DFT results

At the rVV10 level, MgNb3Ir2NiIn2 in Amm2 shows an electronic DOS in a window of about ±0.2 eV centered on the Fermi energy of 0.527 states/eV per atom. At the PBEsol level, TaRu in Cmcm (keeping the TaCu lattice) shows an electronic DOS in a window of about ±0.2 eV centered on the Fermi energy of 1.039 states/eV per atom. At the BEEF-vdW level, Mo7Ni in P2/m shows an electronic DOS in a window of about ±0.2 eV centered on the Fermi energy of 0.856 states/eV per atom. At the SG4 level, D019 V3Sn (-1.5% (0001) biaxial strain, out-of-plane dimension fixed) shows an electronic DOS in a window of about ±0.2 eV centered on the Fermi energy of 1.357 states/eV per atom, a strain energy of 8.405 meV per atom and an average in-plane stress (tensile positive) of -5.829 GPa.